First-principles data

Calculations on a nanosheet of monoclinic S5Ta (P21/m, monoclinic) (1 ML) with rVV10 yield a cleavage energy of 0.34 J m⁻².
Calculations on a nanosheet of trigonal SiTe3Y (P-31m, trigonal) (1 ML) with MACE-MPA-0+D3(BJ) (machine-learned potential) yield a cleavage energy of 0.39 J m⁻².
With HSE06+D3, we obtain for a nanosheet of triclinic CuC4NH3I (P-1, triclinic) (2L) a cleavage energy of 0.22 J m⁻².
With optB86b-vdW, we obtain for a sheet of La2PbI2 (P-3m1) (3 layers) a cleavage energy of 0.23 J m⁻².
With DFT-LDA, we obtain for a nanosheet of rhombohedral OTl2 (R-3m, rhombohedral) (1 ML) a cleavage energy of 0.32 J m⁻².
With r2SCAN+D3(BJ), we obtain for a sheet of InGaSe2 (P3m1) (2 layers) a cleavage energy of 0.26 J m⁻².
Calculations on a nanosheet of rhombohedral HfPtSe6Sn (R3, rhombohedral) (2L) with rVV10 yield a cleavage energy of 0.40 J m⁻².
Calculations on a nanosheet of orthorhombic Cl3LiZn (Cmc21, orthorhombic) (1 ML) with r2SCAN+D3(BJ) yield a cleavage energy of 0.21 J m⁻².
Calculations on a nanosheet of monoclinic Cl2Se2Th (C2/m, monoclinic) (3L) with r2SCAN+D3(BJ) yield a cleavage energy of 0.24 J m⁻².
With r2SCAN+D3(BJ), we obtain for a nanosheet of tetragonal BrFeO3Sr2 (P4/nmm, tetragonal) (2L) a cleavage energy of 0.33 J m⁻².
With r2SCAN+D3(BJ), we obtain for a nanosheet of monoclinic InSSb3Te5 (Cm, monoclinic) (3L) a cleavage energy of 0.32 J m⁻².
With PET-MAD-S 1.6+D3(BJ) (machine-learned potential), we obtain for a nanosheet of rhombohedral MgTe (R-3m, rhombohedral) (4L) a cleavage energy of 0.20 J m⁻².
With r2SCAN+D3(BJ), we obtain for a sheet of CuSO4 (P21/m) (3 layers) (remark: not the ground state) a cleavage energy of 0.29 J m⁻².
Calculations on a nanosheet of orthorhombic MoNbSe3Te (Pmn21, orthorhombic) (2L) with r2SCAN+D3(BJ) yield a cleavage energy of 0.50 J m⁻².
With r2SCAN+D3(BJ), we obtain for a nanosheet of trigonal CS2V2 (P-3m1, trigonal) (1 ML) a cleavage energy of 0.54 J m⁻².
With r2SCAN+D3(BJ), we obtain for a nanosheet of triclinic Cl3INV (P-1, triclinic) (2L) a cleavage energy of 0.20 J m⁻².
With rVV10, we obtain for a sheet of RhPoBr (C2/m) (3 layers) a cleavage energy of 0.49 J m⁻².
Calculations on a nanosheet of monoclinic CdI4Mg (P2/m, monoclinic) (1 ML) with HSE06+D3 yield a cleavage energy of 0.13 J m⁻².
With rVV10, we obtain for a nanosheet of triclinic GaS2 (P-1, triclinic) (2L) a cleavage energy of 0.36 J m⁻².
Calculations on a nanosheet of monoclinic Hf2Se7Te3Zr3 (Cm, monoclinic) (2L) with r2SCAN+D3(BJ) yield a cleavage energy of 0.36 J m⁻².
With rVV10, we obtain for a sheet of GaAlSeS (P-3m1) (4 layers) a cleavage energy of 0.32 J m⁻².
With SCAN+rVV10, we obtain for a nanosheet of monoclinic Se2Te (C2, monoclinic) (5L) a cleavage energy of 0.36 J m⁻².
Calculations on a nanosheet of monoclinic AsS2 (C2, monoclinic) (2L) with r2SCAN+D3(BJ) yield a cleavage energy of 0.31 J m⁻².
Calculations on a nanosheet of hexagonal AsSe3Sn (P63mc, hexagonal) (3L) with r2SCAN+D3(BJ) yield a cleavage energy of 0.36 J m⁻².
With PET-MAD-S 1.6+D3(BJ) (machine-learned potential), we obtain for a nanosheet of orthorhombic As5P (Aem2, orthorhombic) (1 ML) a cleavage energy of 0.48 J m⁻².
With rVV10, we obtain for a nanosheet of rhombohedral Hf2S3Se3Ta (R3, rhombohedral) (1 ML) a cleavage energy of 0.42 J m⁻².
Calculations on a sheet of ZrSn3Se8 (P2/m) (1 layer) with HSE06+D3 yield a cleavage energy of 0.22 J m⁻².
Calculations on a nanosheet of hexagonal Ni2PTe2 (P63/mmc, hexagonal) (2L) with rVV10 yield a cleavage energy of 0.50 J m⁻².
With rVV10, we obtain for a nanosheet of monoclinic Hf3Se10TiZr (Cm, monoclinic) (2L) a cleavage energy of 0.41 J m⁻².
Calculations on a nanosheet of hexagonal GeI2 (P63mc, hexagonal) (1 ML) with DFT-LDA yield a cleavage energy of 0.14 J m⁻².
With PBEsol+D3(BJ), we obtain for a sheet of As2SSe2 (R-3m) (2 layers) a cleavage energy of 0.73 J m⁻².
With r2SCAN+D3(BJ), we obtain for a nanosheet of rhombohedral Hf3S3Se2Te (R3, rhombohedral) (2L) a cleavage energy of 0.33 J m⁻².